| Crystal | Symmetry | Case | Method | Remark | Result |
|---|---|---|---|---|---|
| (001)-oriented Mn3P surface | Cmcm, No. 63 | 6.9-Å-thick slab | PBEsol | not the ground state; doubtful | density of states within about 0.2 eV of the Fermi level 1.008 states/eV per atom; spin polarisation near the Fermi level -5.65 %; largest spin moment on one atom 2.866 μB |
| CaCrF5 | C2/c, No. 15 | substitutional Y impurity at the Ca site, 1 of 4 replaced | HSE06 | doubtful: it includes the strain energy of another functional's geometry | substitution energy -0.6 eV |